We ran r2SCAN+rVV10 on an unsupported (010) nanosheet comprising 6 cationic layers of orthorhombic Pca21-HfO2 (polar c direction, ε∥ = -1.5% (biaxial), both faces bare) (remark: not checked against measurements; it may have no barrier to the lower form; only metastable) and found that its tensile surface stress along the 4.96 Å in-plane lattice vector (compression negative) is 3.86 N/m, its tension-positive surface stress at right angles to the cell's 4.96 Å side is 4.62 N/m and its magnitude of the surface shear stress along the 4.96 Å cell edge is 0.02 N/m.